We ran LAK on r2SCAN geometries on bulk GaSb (F-43m) in which 3.12% of the gallium sites are occupied by tin (impurity density 5.5×10²⁰ cm⁻³) (periodic array of neutral dopants, at the undoped r2SCAN+rVV10 lattice, no spin-orbit coupling) (remark: the same calculation in HSE06 missed its lab check) and found that its calculated bandgap shift upon doping, measured between the host-like band edges is -0.014 eV.
We ran r2SCAN on InAlP₂ (P-4m2) with C replacing 6.25% of the P atoms, i.e. 1.4×10²¹ C atoms per cm³ (ordered alloy, periodic array of neutral dopants, at the undoped r2SCAN lattice, no spin-orbit coupling) (remark: the same calculation in HSE06 missed its lab check) and found that its calculated bandgap shift upon doping, measured between the host-like band edges is -0.012 eV.
When bulk InAs (F-43m) in which 3.12% of the indium sites are occupied by hafnium (impurity density 5.6×10²⁰ cm⁻³) (periodic array of neutral dopants, at the undoped r2SCAN+rVV10 lattice, no spin-orbit coupling) is calculated with LAK on r2SCAN geometries (remark: the same calculation in HSE06 missed its lab check; dopant states pin the Fermi level, so the carrier count is an estimate), the calculated bandgap shift upon doping, measured between the host-like band edges is 0.168 eV.
We ran TASK on r2SCAN geometries on cubic SrTiO₃:Cl (Pm-3m) with Cl_O on 1.23% of O sites, 6.2×10²⁰ cm⁻³ (periodic array of neutral dopants, at the undoped r2SCAN lattice, no spin-orbit coupling) (remark: the same calculation in HSE06 missed its lab check; forms that distort the whole host were lower) and found that its calculated bandgap shift upon doping, measured between the host-like band edges is 0.067 eV.
When bulk ZnTe (F-43m) in which 1.56% of the zinc sites are occupied by sodium (impurity density 2.8×10²⁰ cm⁻³) (periodic array of neutral dopants, at the undoped r2SCAN+rVV10 lattice, no spin-orbit coupling) is calculated with LAK on r2SCAN geometries (remark: the same calculation in HSE06 missed its lab check), the calculated bandgap shift upon doping, measured between the host-like band edges is -0.021 eV.
We ran TASK on r2SCAN geometries on Zn₂SnO₄ (P₄₁₂₂), with 6.25% of Zn replaced by Ti (1.5 × 10^21 cm^-3) (periodic array of neutral dopants, site beside 6 O, at the undoped r2SCAN lattice, site symmetry 2, no spin-orbit coupling) (remark: the same calculation in HSE06 missed its lab check) and found that its calculated bandgap shift upon doping, measured between the host-like band edges is 0.047 eV.
When bulk CdTe (F-43m) in which 6.25% of the cadmium sites are occupied by lithium (impurity density 9.0×10²⁰ cm⁻³) (periodic array of neutral dopants, at the undoped r2SCAN+rVV10 lattice, no spin-orbit coupling) is calculated with HSE06 on r2SCAN geometries (remark: this method missed its lab check), the calculated bandgap shift upon doping, measured between the host-like band edges is 0.113 eV.
When InAlP₂ (P-4m2) at a substitutional Zn doping level of 1.4×10²¹/cm³ (12.5% of Al positions) (ordered alloy, periodic array of neutral dopants, at the undoped r2SCAN lattice, no spin-orbit coupling) is calculated with LAK on r2SCAN geometries (remark: the same calculation in HSE06 missed its lab check), the calculated bandgap shift upon doping, measured between the host-like band edges is -0.014 eV.
When CdS:I (wurtzite, P6₃mc) with I replacing 2.78% of the S atoms (5.5×10²⁰ cm⁻³) (periodic array of neutral dopants, at the undoped r2SCAN+rVV10 lattice, no spin-orbit coupling) is calculated with r2SCAN (remark: the same calculation in HSE06 missed its lab check), the calculated bandgap shift upon doping, measured between the host-like band edges is -0.002 eV.
We ran TASK on r2SCAN geometries on InSb (F-43m) with Zn on 3.12% of the In sites (4.5×10²⁰ cm⁻³) (periodic array of neutral dopants, at the undoped r2SCAN+rVV10 lattice, no spin-orbit coupling) (remark: the same calculation in HSE06 missed its lab check) and found that its calculated bandgap shift upon doping, measured between the host-like band edges is 0.004 eV.
We ran TASK on r2SCAN geometries on Si3Ge (P-4m2) with Te on 1.04% of the Si sites (3.8×10²⁰ cm⁻³) (ordered alloy, periodic array of neutral dopants, site beside 2 Si and 2 Ge, at the undoped r2SCAN lattice, site symmetry mm2, no spin-orbit coupling) (remark: the same calculation in HSE06 missed its lab check; another form is close in energy, and other methods may prefer it) and found that its calculated bandgap shift upon doping, measured between the host-like band edges is -0.032 eV.
We ran r2SCAN on MgZnO2 (Pmc21) with Al on 6.25% of the Zn sites (1.3×10²¹ cm⁻³) (ordered alloy, periodic array of neutral dopants, at the undoped r2SCAN lattice, no spin-orbit coupling) (remark: the same calculation in HSE06 missed its lab check) and found that its calculated bandgap shift upon doping, measured between the host-like band edges is -0.020 eV.